Calculated properties

Calculations on $\mathrm{Ti_{Mg}}$ in chalcopyrite magnesium silicon phosphide in I$\bar{4}$2d, #122 (substituted fraction x = 1/8) with PBEsol+DMFT yield a maximum PM-phase persistent d-shell moment of 1.866 Bohr magnetons and an instantaneous d-shell moment (maximum over sites) of 2.146 Bohr magnetons. Calculations on $\mathrm{C_{B}}$ (3-fold site) in MgCrFe$_{2}$B$_{4}$ in Pmmm, #47 (substituted fraction x = 1/16) with PBEsol+DMFT yield a maximum PM-phase persistent d-shell moment of 0.857 Bohr magnetons and an instantaneous d-shell moment (maximum over sites) of 1.961 Bohr magnetons. Calculations on $\mathrm{Vac_{Mn}}^{0}$ in LaMnGe in P4/nmm, #129 (supercell of 24 atoms) with PBEsol+DMFT yield a maximum PM-phase persistent d-shell moment of 2.735 Bohr magnetons and an instantaneous d-shell moment (maximum over sites) of 3.117 Bohr magnetons. With PBEsol+DMFT, we obtain for chromium diboride in R$\bar{3}$m, #166 a maximum PM-phase persistent d-shell moment of 0.150 Bohr magnetons, an instantaneous d-shell moment (maximum over sites) of 1.855 Bohr magnetons and a quasiparticle mass enhancement of 1.211. With PBEsol+DMFT, we obtain for CsFeF4 in Pbcm (remark: not the ground state) a maximum PM-phase persistent d-shell moment of 4.802 Bohr magnetons and an instantaneous d-shell moment (maximum over sites) of 4.820 Bohr magnetons. With PBEsol+DMFT, we obtain for $\mathrm{Bi_{Fe}}$ in Cu$_{3}$FeS$_{4}$ in I$\bar{4}$2m, #121 (substituted fraction x = 1/4) a maximum PM-phase persistent d-shell moment of 2.807 Bohr magnetons and an instantaneous d-shell moment (maximum over sites) of 3.053 Bohr magnetons. Calculations on RuCo4InGa2 in I4/mmm with PBEsol+DMFT yield a maximum PM-phase persistent d-shell moment of 0.392 Bohr magnetons, an instantaneous d-shell moment (maximum over sites) of 1.577 Bohr magnetons and a quasiparticle mass enhancement of 1.595. Calculations on $\mathrm{Pt_{Si}}$ in trichromium silicide in Pm$\bar{3}$n, #223 (substituted fraction x = 1/8) with PBEsol+DMFT yield a maximum PM-phase persistent d-shell moment of 0.180 Bohr magnetons and an instantaneous d-shell moment (maximum over sites) of 1.958 Bohr magnetons.